DFT results

Crystal & Symmetry & Method & Remark & Energy of mixing from NaTaO3 and KTaO3 in the R-3 structure [meV/atom] \\
\hline
KNaTa2O6 & R3 & rSCAN & doubtful: it includes the strain energy of another functional's geometry & 15.05 \\